{"compound": "cubic perovskite BaNbO₃", "space_group": "#221", "system": "biaxially strained by +2% in the (110) plane, cell otherwise fixed", "method": "DFT (r2SCAN)", "calculated band gap Eg [eV]": 0.0}
{"compound": "Au₃InSb₂", "space_group": "#63", "system": "uniaxial strain ε = +1% along [100]", "method": "SCAN", "volume per atom [Å³ per atom]": 23}
{"compound": "InGaAs₂", "space_group": "#166", "system": "-0.75% equibiaxial strain in (112̄0)", "method": "hybrid DFT (HSE06)", "density of states N(E) averaged over approximately EF ± 0.2 eV [states/eV per atom]": 0.451, "average Fermi velocity [10⁵ m/s]": 8.550}
{"compound": "A15 niobium-germanium", "system": "-0.5% equibiaxial strain in (111)", "method": "PET-MAD-S 1.6 (machine-learned potential)", "energy difference ΔE with respect to the unstrained lattice [meV atom⁻¹]": 0.612, "average in-plane stress (tensile positive) [GPa]": -1.137}
{"compound": "TiZrPtS₆", "space_group": "#156", "system": "pressure: 1 GPa", "method": "rev-vdW-DF2", "volume per atom [Å³ per atom]": 19}
{"compound": "PrAg₇O₁₂", "space_group": "#204", "system": "uniaxial strain ε = +0.75% along [110]", "method": "DFT-PBEsol", "density of states N(E) averaged over approximately EF ± 0.4 eV [states/eV per atom]": 0.345, "energy difference ΔE with respect to the unstrained lattice [meV atom⁻¹]": 0.238, "uniaxial stress (+ tensile, − compressive) [GPa]": 0.942}
{"compound": "AgHgF₅", "space_group": "#71", "method": "SevenNet-0 (machine-learned potential)", "remark": "doubtful: it relaxed to a cell whose proportions differ from the given one's by over 8%; without LO-TO splitting", "ω_max(Γ) [cm^-1]": 544}
{"compound": "LaNi₂Sb₂", "space_group": "#139", "method": "DFT-PBEsol", "enthalpy of formation [eV/atom]": -0.7}